HSE06 hybrid DFT predicts that titanium on the tungsten site in ε-Fe2N-type tungsten semicarbide (1 in 18) has a substitution energy of -2.1 eV.

PET-OMat-S (machine-learned potential) gives Ba1 Sn2 Te3 (P3̄m1) a shear modulus (Hill average) of 19.57 GPa, a Young's modulus (Hill average) of 49.41 GPa, an elastic constant C11 of 58.24 GPa, an elastic constant C12 of 16.46 GPa, an elastic constant C13 of 27.69 GPa and an elastic constant C33 of 52.12 GPa.

PBEsol+DMFT gives inverse Heusler Fe₂CoGe a largest lasting moment of a d shell in the paramagnet of 2.458 μB and a largest instantaneous moment of a d shell of 2.683 μB.

r2SCAN meta-GGA gives a neutral phosphorus vacancy (next to 1 Al and 3 In) in ordered In₀.₆Al₀.₄P₀.₆Sb₀.₄ (Cm) (30-atom cell) (remark: doubtful: the moment doesn't fit the electron count, so bands are partly filled on this k-mesh) a net spin moment of the cell of 0.625 μB and a largest spin moment on one atom of 0.077 μB.

HSE06 hybrid DFT gives the Hg1 S3 Zn2 (112̄0) surface (R3m) (5.8 Å film) a surface energy of 0.3 J/m2.

MACE-MPA-0 (machine-learned potential) predicts that Sn5SiGe8 (Cm) has a shear modulus (Hill average) of 21.46 GPa, a Young's modulus (Hill average) of 56.71 GPa, a highest zone-centre vibration of the computed cell of 297.9 cm⁻¹, an energy of mixing from Sn3Ge4 and Si3Ge4 in the C2/m structure of 11.88 meV/atom, a Poisson's ratio (Hill average) of 0.321 and a Vickers hardness (empirical estimate) of 3.240 GPa.

r2SCAN+D3(BJ) predicts that a 2D form of Hf1 Pt2 S6 (R3̄) (1 layer) has an electron affinity of 4.7 eV.

r2SCAN+rVV10+SOC predicts that the (110) surface of AuCuSi (F-43m) (10.1 Å film) has a work function of 4.8 eV.

GGA-PBEsol predicts that C5 Ti3 V2 (C2/m) (remark: without LO-TO splitting) has a highest zone-center phonon of 688 cm-1.

GGA-PBEsol gives a neutral carbon vacancy (site 3 of 4) in C7 Ti1 Zr6 (R3̄m) (42-atom cell, from the pure elements) a formation energy of 0.9 eV.

rev-vdW-DF2 gives a neutral niobium-on-molybdenum antisite defect (site 2 of 5) in C1 Mo5 N7 Nb3 (Pm) (32-atom cell) a density of states within about 0.4 eV of the Fermi level of 0.299 states/eV per atom.

HSE06 hybrid DFT gives Ga3Al2AsP3Sb (C2) a formation energy of -0.5 eV/atom.

HSE06 hybrid DFT gives oxygen on the nitrogen site (site 1 of 2) in Al4 N3 P1 (Cmc2₁) (1 in 18) a lattice constant a of 6.685 Å, a lattice constant b of 11.34 Å, a lattice constant c of 5.225 Å, a mean distance from the doped site to its 4 nearest neighbours of 2.008 Å and a change in volume per atom of -0.036 %.

GGA-PBEsol predicts that a neutral tungsten vacancy in Nb1 O4 W1 (I4₁md) (36-atom cell) has a density of states within about 0.4 eV of the Fermi level of 0.316 states/eV per atom.

HSE06 hybrid DFT gives a neutral aluminum vacancy in Al1 Ge1 La1 O5 (C2/c) (48-atom cell, from the pure elements) (remark: doubtful: it includes the strain energy of another functional's geometry) a formation energy of 12.5 eV.

GGA-PBEsol gives a thin film exposing the (100) face of Al3 V2 (about 9 Å thick ({310} on the underlying cubic axes)) a work function of 4.0 eV.

vdW-DF-C09 gives B1 Mg2 N3 Zn1 (P6₃/mmc) (remark: doubtful: it includes the strain energy of another functional's geometry) a formation energy of -0.9 eV/atom.

HSE06 hybrid DFT predicts that Li2RaGeTe2Se2 (Fmm2) has an energy of mixing from Li2RaGeSe4 and Li2RaGeTe4 in the I-42m structure of 14.76 meV/atom.

MS0 predicts that the Au2 Ca2 Zn1 (100) surface (P4/mbm) (7.3 Å film) has a work function of 2.7 eV.

GGA-PBEsol predicts that indium on the silicon site in ordered Sn₀.₅Ge₀.₂₅Si₀.₂₅ (P6̄m2) (1 in 8) (remark: doubtful) has a substitution energy of 0.4 eV.

r2SCAN meta-GGA predicts that the ordered Sn₀.₄Ge₀.₆Se₀.₂Te₀.₈ (112̄0) surface (R3m) (6.5 Å film) (remark: doubtful: the cell's symmetry or starting geometry may have kept it from a lower structure) has an ionization potential of 5.0 eV.

GGA-PBEsol predicts that platinum on the zirconium site in rock-salt zirconium mononitride (1 in 27) has a density of states within about 0.4 eV of the Fermi level of 0.288 states/eV per atom.

HISS predicts that the Ba1 Cr1 O4 Sr1 (010) surface (P2₁/m) (8.7 Å film) (remark: doubtful: it includes the strain energy of another functional's geometry) has a surface energy of 0.5 J/m2.

DFT-LDA predicts that a neutral tellurium-on-selenium antisite defect (site 2 of 2) in Hf3 Se2 Te4 (P3m1) (36-atom cell) (remark: doubtful) has a density of states within about 0.4 eV of the Fermi level of 0.234 states/eV per atom.

r2SCAN meta-GGA predicts that a neutral phosphorus vacancy (site 4 of 8) in ordered Ga₀.₈₇₅Al₀.₁₂₅P (Cm) (32-atom cell, from the pure elements) has a formation energy of 2.7 eV.

r2SCAN meta-GGA predicts that a neutral tellurium vacancy (next to 2 Hg and 2 Zn) in ordered Cd₀.₂₅Hg₀.₅Zn₀.₂₅Te (P4̄m2) (32-atom cell) has a mean outward shift of the defect site's first shell of neighbours of -0.184 Å and a largest shift of a host atom of 0.941 Å.

r2SCAN meta-GGA predicts that a neutral niobium vacancy in Ba2 Nb1 O6 Ti1 (Fm3̄m) (40-atom cell) has a density of states within about 0.4 eV of the Fermi level of 0.214 states/eV per atom.

revTPSS predicts that a neutral tungsten vacancy (site 3 of 3) in Hf1 N2 W3 (P4mm) (24-atom cell, from the pure elements) (remark: doubtful: it includes the strain energy of another functional's geometry) has a formation energy of 0.7 eV.

r2SCAN meta-GGA predicts that Ba3 Ca1 Fe2 O9 (P3̄m1) has a largest spin moment on one atom of 2.389 μB.

SevenNet-l3i5 (machine-learned potential) gives Cu1 Sb1 Sn1 (P3m1) a formation energy of 0.1 eV/atom.

rVV10 gives the (110) surface of TiV3 (Cmcm) (9.9 Å film) (remark: doubtful: it includes the strain energy of another functional's geometry) a surface energy of 2.4 J/m2.

r2SCAN meta-GGA predicts that arsenic on the nitrogen site (site 1 of 3) in C1 Hf6 N5 (R3̄) (1 in 20) has a lattice constant a of 5.522 Å, a lattice constant c of 16.50 Å, a mean distance from the doped site to its 6 nearest neighbours of 2.491 Å and a change in volume per atom of 2.870 %.